Calculated properties

| formula | case | theory | remark | shortest adsorbate–surface B–O distance (B of the adsorbate, O of the surface) [Å] | shortest adsorbate–surface Cl–H distance (Cl of the adsorbate, H of the surface) [Å] | maximum adsorption-induced B–Cl bond stretching in the molecule [%] | adsorbate net charge from Bader analysis [e] |
|---|---|---|---|---|---|---|---|
| a-SiO2 slab with 4.1 surface OH per nm² | BCl3 adsorbed, 1.45 nm² supercell | r²SCAN+rVV10 | one patch of a glass that a learned potential made; the slab has a lower form | 1.53 | 2.31 | 9 | 0.01 |